Calculated properties

monoclinic (P21/c) ZrO2 with La on 6.25% of the cation sites, Al on 6.25% of the cation sites and compensating vacancies on 3.12% of the O sites (stress-free, one quasi-random Zr28La2Al2O62 cell) was studied in DFT-r2SCAN (remark: not checked against measurements), where its average high-frequency dielectric constant ε∞ equals 4.71. cation-codoped polar orthorhombic HfO2 containing Gd (6.25% of cation sites) and Ta (6.25% of cation sites) (zero stress, one Hf28Gd2Ta2O64 special quasirandom structure (SQS)) was studied in r2SCAN+rVV10 (remark: not checked against measurements), where its average high-frequency dielectric constant ε∞ equals 4.77.